Simulation summary

* NiTeSe₄ (space group P1̄, #2), at the lattice parameters of PtTeSe₄: r2SCAN+rVV10 calculated bandgap energy 0.00 eV
* Sr₂RhAl (space group R3m, #160): HSE06 calculated bandgap energy 0.00 eV
* VFe₄AlSi₂ (space group R3̄m, #166), biaxial ε∥ = -2.25%, (101̄0) plane: PBEsol calculated bandgap energy 0.16 eV
* ZnN₆ (space group P2₁/c, #14): r2SCAN+D3(BJ)-ATM calculated bandgap energy 3.88 eV
* TaCu₂In (space group Fm3̄m, #225), biaxial ε∥ = +3%, (110) plane: r2SCAN calculated bandgap energy 0.00 eV
* Cd₂Zn₃S₂Se₃ (space group Imm2, #44), uniaxial strain ε = -1.5% along [010]: HSE06 calculated bandgap energy 2.04 eV
* K2CdSiSe4 (space group I-42m): PBEsol calculated bandgap energy 0.84 eV
* Ru₃Si₂ (space group P3̄m1, #164): WC calculated bandgap energy 0.00 eV